A Ge atom occupying an Al lattice site in johachidolite CaAlB3O7 (substituted fraction x = 1/4) was studied in PET-OMat-S+D3(BJ) (machine-learned potential), where its substitutional energy equals 4.95 eV.

Within optB88-vdW, Ba substituting for Sr in SrPdSn3 [I4mm] (1 in 5) (remark: doubtful: it includes the strain energy of another functional's geometry) is found to have a substitutional energy of -0.45 eV.

Within DFT (PBEsol), a Na atom occupying a Ba lattice site in Ba3GeO5 [P-43m] (substituted fraction x = 1/12) is found to have a substitutional energy of 3.60 eV.

Within r2SCAN meta-GGA, an In atom occupying a Sb lattice site in SbTe5 [P2/m] (substituted fraction x = 1/4) is found to have a substitutional energy of -0.71 eV.

An I atom occupying a S lattice site in TaSnSSe3 [P3m1] (substituted fraction x = 1/4) was studied in rev-vdW-DF2, where its substitutional energy equals -0.06 eV.

Within DFT (PBEsol), a Pb atom occupying an In lattice site (site 2 of 2) in InGa2N2As [P3m1] (substituted fraction x = 1/8) (remark: doubtful) is found to have a substitutional energy of 1.76 eV.

Al substituting for Si in Hf2IrSi2 [C2/m] (1 in 12) was studied in DFT (PBEsol), where its substitutional energy equals 0.85 eV.

Rh substituting for Ir in HfMnIr2 [Fm-3m] (1 in 16) was studied in SevenNet-l3i5 (machine-learned potential), where its substitutional energy equals -0.29 eV.

A Pb atom occupying a Ca lattice site in cubic CaF2 (substituted fraction x = 1/16) was studied in DFT (PBEsol), where its substitutional energy equals 5.08 eV.

Sb substituting for Sn in CuSn2 [Fm-3m] (1 in 16) was studied in r2SCAN meta-GGA (remark: doubtful: it includes the strain energy of another functional's geometry), where its substitutional energy equals 0.04 eV.

Within DFT (PBEsol), Ga substituting for Hg (site 1 of 4) in CdHg4Zn3Te8 [Cm] (1 in 12) (remark: doubtful) is found to have a substitutional energy of 0.13 eV.

Within r2SCAN meta-GGA, a N atom occupying a C lattice site (site 2 of 2) in Lu4B3C4 [P2/m] (substituted fraction x = 1/16) is found to have a substitutional energy of -2.36 eV.

A S atom occupying a Se lattice site in CuAlSeTe [I212121] (substituted fraction x = 1/8) was studied in r2SCAN meta-GGA, where its substitutional energy equals -0.28 eV.

Within r²SCAN+rVV10, Zr substituting for Sc in Sc2MoGa5 [I4mm] (1 in 8) (remark: doubtful: it includes the strain energy of another functional's geometry) is found to have a substitutional energy of 0.22 eV.

A vanadium atom occupying a Mo lattice site in Rb2MoO2S2 [C2/c] (substituted fraction x = 1/4) was studied in DFT (PBEsol), where its substitutional energy equals 0.21 eV.

Sn substituting for Al in CaScAu4Al2 [R-3m] (1 in 8) was studied in r²SCAN+D3(BJ), where its substitutional energy equals 0.26 eV.

A B atom occupying a S lattice site (site 3 of 3) in Pt2S3 [C2/m] (substituted fraction x = 1/18) was studied in PET-MAD-S 1.6 (machine-learned potential) (remark: doubtful: it includes the strain energy of another functional's geometry), where its substitutional energy equals 0.76 eV.

Within MACE-MPA-0 (machine-learned potential), a Ta atom occupying a Ti lattice site in Ti2NbMn3 [P4/mmm] (substituted fraction x = 1/8) is found to have a substitutional energy of -0.13 eV.

Within DFT (PBEsol), Bi substituting for Si in Li4Pt3Si [R32] (1 in 4) (remark: doubtful: two programs disagree under PBEsol) is found to have a substitutional energy of 2.69 eV.

Ag substituting for Si in Ti5Si3 [P63/mcm] (1 in 12) was studied in DFT (PBEsol), where its substitutional energy equals 2.96 eV.

A Br atom occupying a N lattice site in Ti2InN MAX phase (substituted fraction x = 1/8) was studied in DFT (PBEsol), where its substitutional energy equals 5.80 eV.

A Hg atom occupying an In lattice site (site 1 of 3) in In5Al2As7 [I-4m2] (substituted fraction x = 1/10) was studied in PET-OMat-S (machine-learned potential), where its substitutional energy equals 1.08 eV.

Within DFT (PBEsol), Ca substituting for Mg in MgTa3B8 [P6/mmm] (1 in 4) is found to have a substitutional energy of -0.69 eV.

An In atom occupying a Zn lattice site (site 3 of 3) in Zn7Al [P-6m2] (substituted fraction x = 1/21) was studied in DFT-LDA (remark: doubtful: it includes the strain energy of another functional's geometry), where its substitutional energy equals 0.77 eV.